When an O atom (bonded to 2 In and 2 Zn at 1.99 to 2.13 Å) in amorphous InGaZnO4 with a low mass density of 5.53 g cm⁻³ (defect-free, melt-quenched sample 1) is calculated with HSE06 on r2SCAN geometries (remark: such values missed their lab check; a learned potential made the glass), the oxygen-17 quadrupolar coupling C_Q is 2.52 MHz.